Simulation summary

| Formula | Space group | System | Functional | Result |
|---|---|---|---|---|
| Mo₃CrC₄(100) slab | No. 44 | slab thickness = 7.1 Å | DFT (PBEsol) | DOS near EF (about ±0.2 eV) 0.507 states/eV per atom |
| Cs₃RbCd₂Pb₂ | No. 6 | In_{Pb} (site 2 of 2), 1 in every 8 substituted | r2SCAN meta-GGA | substitution energy E_sub 0.69 eV |
| KLi₆IrO₆ | No. 166 | Vac_{Li}⁰, 28-atom cell, chemical potentials of the pure elements | DFT-LDA | defect formation enthalpy ΔHf 2.95 eV |
| Si4CGe3 | Pmm2 | Bi substituting for Si (site 8 of 8), 12.5% Bi | r2SCAN meta-GGA | DOS near EF (about ±0.4 eV) 0.204 states/eV per atom |